Simulation summary

1. host-network oxygen near the interface of a-InGaZnO4 covered by a-SiO2, 0.3 Å into the amorphous SiO2 from interface 1, total charge +1, reaction: O-H → H on another O, sought towards the channel's middle: HSE06 + transition-state theory with a kT/h prefactor (remark: one path at one site in one model; not checked against measurements) log10 of the zero-point-energy-corrected forward reaction frequency in Hz (s⁻¹) at 125 °C 7.1, log10 of the zero-point-energy-corrected forward reaction frequency in Hz (s⁻¹) at 400 °C 9.7, zero-point-corrected log10 of the reverse reaction rate in s⁻¹ at 125 °C 1.0, zero-point-corrected log10 of the reverse reaction rate in s⁻¹ at 400 °C 6.1
2. a regular C-C bond near the interface of SiO2 on the polar faces of 4H-SiC (model 4), 1.1 Å into the 4H-SiC from interface 1, the Si face, (0001), of 4H-SiC against SiO2, total charge 0, reaction: C-C + NH3 → C-NH2 + H-C: HSE06 + transition-state theory with a kT/h prefactor (remark: one path at one site in one model; not checked against measurements) log10 of the zero-point-energy-corrected forward reaction frequency in Hz (s⁻¹) at 125 °C -28.7, log10 of the zero-point-energy-corrected forward reaction frequency in Hz (s⁻¹) at 400 °C -11.5, zero-point-corrected log10 of the reverse reaction rate in s⁻¹ at 125 °C -13.7, zero-point-corrected log10 of the reverse reaction rate in s⁻¹ at 400 °C -2.6
3. V_O near the a-HfO2/a-In3GaZn2O8 interface, 1.2 Å into the amorphous HfO2 from interface 2, total charge +2, reaction: H in the O vacancy + H on a nearby anion → the vacancy + H2: HSE06 + transition-state theory with a kT/h prefactor (remark: one path at one site in one model; an end point may not be fully relaxed; may include a change elsewhere in the stack; the reactants have a lower arrangement; not checked against measurements) log10 of the zero-point-energy-corrected forward reaction frequency in Hz (s⁻¹) at 125 °C 5.1, log10 of the zero-point-energy-corrected forward reaction frequency in Hz (s⁻¹) at 400 °C 8.6
4. a Si dangling bond (backed by two Si and one Ge) near the interface of nitrided SiO2 on Si0.75Ge0.25(110) strained to Si, 0.9 Å into the Si0.75Ge0.25 from interface 2, total charge 0, reaction: Si• + H2 → Si-H + H: LC-ωPBE + transition-state theory with a kT/h prefactor (remark: one path at one site in one model; the released atom ends up bonded, not free; the same calculation in HSE06 missed its lab check) log10 of the zero-point-energy-corrected forward reaction frequency in Hz (s⁻¹) at 125 °C -2.9, log10 of the zero-point-energy-corrected forward reaction frequency in Hz (s⁻¹) at 400 °C 3.8, zero-point-corrected log10 of the reverse reaction rate in s⁻¹ at 125 °C 1.0, zero-point-corrected log10 of the reverse reaction rate in s⁻¹ at 400 °C 6.1
5. O vacancy near the interface of HfO2/SiO2 on Si(001), 0.8 Å into the amorphous SiO2 from interface 3, the second interface of SiO2 with HfO2, total charge +1, reaction: H in the O vacancy → the vacancy + H on a nearby anion: HSE06 + transition-state theory with a kT/h prefactor (remark: one path at one site in one model; not checked against measurements) log10 of the zero-point-energy-corrected forward reaction frequency in Hz (s⁻¹) at 125 °C -10.2, log10 of the zero-point-energy-corrected forward reaction frequency in Hz (s⁻¹) at 400 °C -0.5
6. Si dangling bond back-bonded to three O atoms near the Si(001)/SiO2 interface, model 4, 3.8 Å into the amorphous SiO2 from interface 1, total charge 0, reaction: Si• + H2 → Si-H + H: RPBE + transition-state theory with a kT/h prefactor (remark: one path at one site in one model; the same calculation in HSE06 missed its lab check) log10 of the zero-point-energy-corrected forward reaction frequency in Hz (s⁻¹) at 125 °C 8.0, log10 of the zero-point-energy-corrected forward reaction frequency in Hz (s⁻¹) at 400 °C 10.2
7. host-network oxygen near the interface of a-InGaZnO4 covered by a-HfO2, 0.9 Å into the amorphous InGaZnO4 from interface 2, total charge +1, reaction: O-H → H on another O, sought towards the channel's middle: HISS + transition-state theory with a kT/h prefactor (remark: one path at one site in one model; not checked against measurements) log10 of the zero-point-energy-corrected forward reaction frequency in Hz (s⁻¹) at 125 °C 1.2, log10 of the zero-point-energy-corrected forward reaction frequency in Hz (s⁻¹) at 400 °C 6.2, zero-point-corrected log10 of the reverse reaction rate in s⁻¹ at 125 °C 3.3, zero-point-corrected log10 of the reverse reaction rate in s⁻¹ at 400 °C 7.4
8. Si2N2O on Si(001), Si dangling bond (backed by three Si, a centre of the Pb family) near the interface, 0.8 Å into the Si from interface 1, total charge +1, reaction: among the atoms of Si-H + H in a bond of the channel, a step that breaks Si-H and forms Si-Si and H-H: HSE06 + transition-state theory with a kT/h prefactor (remark: one path at one site in one model; a more direct path may be much lower; the H2 is bound to the site; this method missed its lab check) log10 of the zero-point-energy-corrected forward reaction frequency in Hz (s⁻¹) at 125 °C -0.8, log10 of the zero-point-energy-corrected forward reaction frequency in Hz (s⁻¹) at 400 °C 5.0, zero-point-corrected log10 of the reverse reaction rate in s⁻¹ at 125 °C 6.4, zero-point-corrected log10 of the reverse reaction rate in s⁻¹ at 400 °C 9.3